{"formula": "amorphous InGaZnO4 of low density (4.75 g/cm³)", "case": "O atom (bonded to 1 In and 2 Ga at 1.87 to 2.29 Å), defect-free, quenched sample 7", "xc": "HSE06 on r2SCAN geometries", "remark": "such values missed their lab check; a learned potential made the glass", "quadrupole coupling C_Q of ¹⁷O [MHz]": 5.53}
{"formula": "α-cristobalite SiO2(101) with single silanols (one OH per surface Si) at 4.9 per nm²", "case": "reaction O-H* + TaCl5 → O-TaCl4* + HCl (first ligand exchange), lateral cell area of 1.63 nm²", "xc": "ωB97M-V//r2SCAN+rVV10", "remark": "not checked against measurements", "adsorption energy before reaction (negative if bound) [eV]": -1.20, "reaction energy (from the separated reactants to the separated products) [eV]": -0.63, "reaction energy (from the separated reactants to the separated products, at the best site found) [eV]": -0.75, "reaction energy (from the separated reactants to the adsorbed products, before desorption) [eV]": -1.06, "desorption energy of the gaseous product [eV]": 0.42}
{"formula": "Si(100)-(2×1), with one H on each dimer atom", "case": "reaction Si-H* + RuO4 → Si-(RuO4·H)*, 1.18 nm² cell", "xc": "r2SCAN+rVV10", "remark": "this method missed its lab check on barriers; a lower path may exist; a lower, reacted state exists; an electron probably moves on adsorption", "activation barrier (from the adsorbed state) [eV]": 0.12}
{"formula": "non-polar orthorhombic (Pbcn) HfO2", "case": "clamped to the polar phase's (001) plane at -1% biaxial strain, in its own lowest orientation", "xc": "r²SCAN", "remark": "not checked against measurements", "shortest edge of the pseudocubic cell [Å]": 4.980, "middle edge of the pseudocubic cell [Å]": 5.194, "longest edge of the pseudocubic cell [Å]": 5.692}
{"formula": "the (33-65)[1-100] symmetric tilt grain boundary in hcp Ru", "xc": "RPBE", "remark": "the same calculation in r2SCAN missed its lab check", "grain boundary energy [J/m²]": 1.730}